Formula  Space group  Theory  Remark  ΔHf [eV atom⁻¹]  expt.
PdIn3Bi3  I4mm  PET-MAD-S 1.6 (machine-learned potential)  -  -0.03  -
NbPdAg  I4mm  DFT-PBEsol  -  -0.03  -
Cu2In  Pnma  DFT-r2SCAN  -  0.05  Cu2In (η, P63/mmc): formation enthalpy -24 kJ/mol
ZnCsP  No. 187  DFT-r2SCAN  -  -0.54  -
SnIn4C2S  No. 187  PET-MAD-S 1.6 (machine-learned potential)  -  0.46  -
Cu2La2S5  No. 84  BEEF-vdW  -  -1.30  -
RhPbNaH6  No. 216  AM05  -  -0.11  -
NbTaTiN3  No. 156  DFT (LDA)  doubtful: it includes the strain energy of another functional's geometry  -1.86  -
In2AlCu3Co6  No. 12  DFT-r2SCAN  doubtful  0.07  -
Al2In4Ca3  No. 12  DFT-PBEsol  -  -0.38  -
MnCsSb  No. 129  SevenNet-l3i5 (machine-learned potential)  -  -0.17  -
Al2STe2  C2/m  DFT (LDA)  doubtful: it includes the strain energy of another functional's geometry  -0.66  -
Co2RuGeSi2  No. 38  DFT-HSE06  doubtful  -0.32  -
Ca2Al3Ga5  Pm  PET-OMAD-S (machine-learned potential)  -  -0.34  -
Zn3Pt12Cr  No. 123  DFT-HSE06  doubtful: it includes the strain energy of another functional's geometry  -0.42  -
In2AgSc  No. 225  DFT-r2SCAN  -  -0.24  -
AlCu3Ni3Ag  No. 160  DFT (LDA)  doubtful: it includes the strain energy of another functional's geometry  -0.05  -
K2Cu  P6/mmm  MACE-MPA-0 (machine-learned potential)  -  0.47  -
Mg2AgAuS4  Cmmm  DFT-r2SCAN  -  -0.79  -
RuCuCo  P3m1  PET-OMat-S (machine-learned potential)  -  0.19  -
HgPb5SeTe5  No. 156  DFT-HSE06  -  -0.40  -
Pt2GaSn  Fdd2  DFT-HSE06  -  -0.74  -
Co3PdNi4  C2/m  DFT-PBEsol  -  0.03  -
Cd2BaRb2Se4  No. 12  WC  doubtful: it includes the strain energy of another functional's geometry  -1.13  -